Simulation summary

DD-RSH-CAM run on rhombohedral bismuth(III) telluride, O in an interstitial position (remark: a lower state may be missing; a further charge may be stable; a charge may not be stable; this method missed its lab check) finished: maximum stable charge state = 0.00 e, minimum stable charge state = -2 e
DD-r²SCAN run on C (space group Fd-3m), Co on C's site, net spin 0 μB at charge +1 and 1 μB at charge 0 (remark: such values missed their lab check) finished: relaxation energy in charge state +1, from the equilibrium geometry of charge state 0 = 0.27 eV, HR factor, q = +1, starting at the q = 0 geometry = 5.6, effective phonon energy ħΩ in charge state +1, along the +1/0 configuration coordinate = 49 meV, relaxation energy in charge state 0, from the equilibrium geometry of charge state +1 = 0.26 eV, HR factor, q = 0, starting at the q = +1 geometry = 5.2, effective phonon energy ħΩ in charge state 0, along the +1/0 configuration coordinate = 50 meV
r²SCAN+rVV10 run on hydroxylated monoclinic ZrO2(001), with 7.5 bridging OH per nm², band of the Zr-O stretch of OH bonded to two Zr (mixed with the bend of OH bonded to two Zr; one mode per cell) at the reacting site after the step O-H* + MoO2Cl2 → O-MoO2Cl* + HCl, 1.1 nm² cell (remark: the product may have lower forms; less sure, as it couples to atoms that were held) finished: share of the assigned vibration in the band = 56 %
HSE06-D3(BJ)//r²SCAN+rVV10 with a ωB97M-V cluster correction run on (101) surface of α-cristobalite SiO₂ with 4.9 Q³ silanols per nm², reaction O-H* + O-SiH2(NEt2)* → (O)2SiH2* + HNEt2 (later ligand exchange; following O-H* + SiH2(NEt2)2 → O-SiH2(NEt2)* + HNEt2; the grafted Si is bonded to one O of the surface), 1.63 nm² surface cell (remark: r2SCAN+rVV10 missed its lab check on barriers) finished: E_a = 0.60 eV, barrier for the reverse step from an intermediate = 0.92 eV
optB88-vdW on rev-vdW-DF2 geometries run on clean rutile SnO₂ (110) surface, ordered monolayer of the thiol C12H23F3S (R-SH → RS* + H*, R = 12,12,12-trifluorododecyl, H* on a surface anion), molecules packed at 3.11 per nm², 2 to a cell (remark: this kind of calculation missed its lab check; sensitive to the slab's thickness; such changes were mostly too negative) finished: surface-dipole contribution to the work function change on coating (vacuum-level step, no band bending) = -0.33 eV
optB88-vdW//rev-vdW-DF2 run on Ni(CH2CHCH2)2 adsorbed on Ni/Si-terminated NiSi(111) precovered with 2.6 N(CH3)2 per nm², 1.16 nm² cell (remark: the same calculation in rev-vdW-DF2 missed its lab check on clean surfaces; the layer rearranges into a higher form than its reference, and a lower one may exist; it binds differently on the clean surface) finished: change in E_ads with respect to the pristine surface (positive = less strongly bound) = 1.57 eV
DFT (r2SCAN) run on gallium(III) arsenide (GaAs) (space group #216), Ga-site Si at a perfect (undissociated) screw dislocation, Burgers vector 1/2⟨110⟩, line along ⟨110⟩, core structure: glide set, reconstructed with a double period, one defect per 16.0 Å of line finished: d_NN(Si) at the dislocation core, q = 0 = 2.34 Å, Löwdin atomic charge of Si at the dislocation core (defect charge state 0) = 0.26 e, Hirshfeld-projected atomic moment of silicon at the dislocation core for defect charge 0 = 0.04 Bohr magnetons, distance r from the core center, most stable site, charge state 0 = 1.3 Å, ΔV/V (Voronoi) of its most favorable site in the clean core (q = 0) = 5.3 %
HSE06 on r²SCAN geometries run on Ga-Zn-O in the amorphous phase (Ga:Zn at. ratio 2:1), Ga atom (bonded to 4 O; 3.31 Å from the defect) at an O vacancy (charge 0; the missing O was bonded to 3 Ga; nearest metals Ga at 1.4 Å, Ga at 2.2 Å, Ga at 2.8 Å, Zn at 3.3 Å and Ga at 3.3 Å) (remark: such values missed their lab check; a learned potential made the glass) finished: ⁷¹Ga NMR quadrupolar coupling parameter C_Q = -14.3 MHz